Calculated properties

Ca3IBr5 (Cmmm) by r²SCAN+rVV10 => nearest-neighbour Ca–Br distance 2.86 Å, nearest-neighbour Ca–I distance 3.06 Å